DFT results

Calculations on a free-standing (112) slab of tetragonal (P42/nmc) HfO2 with 8 cation layers (orientation given for a 3.6 × 3.6 × 5.2 Å bulk cell, each surface with 1 NH in place of 1 O per 36 Å²) with PBEsol on r2SCAN+rVV10 geometries (remark: not checked against measurements) yield a relative energy of the parent bulk polymorph, referenced to bulk monoclinic P21/c of 134.8 meV per cation.
With one-shot HSE06 on r2SCAN+rVV10 orbitals and geometries, we obtain for an unsupported c-ZrO2(111) film (P-43m, 8 cation layers) (adsorbate-free, no symmetry breaking allowed) (remark: not checked against measurements) a relative energy of the parent bulk polymorph, referenced to bulk monoclinic P21/c of 126.6 meV per cation.
Calculations on a polar o-phase (Pca21) Hf0.5Zr0.5O2 (001) film with 8 layers of metal ions and vacuum on both sides (c-axis bulk polarization, alternating hafnium and zirconium planes, uncovered surfaces, face polarity assigned as cut) with PBEsol on r2SCAN+rVV10 geometries (remark: not checked against measurements) yield a relative energy of the parent bulk polymorph, referenced to bulk monoclinic P21/c of 55.8 meV per cation.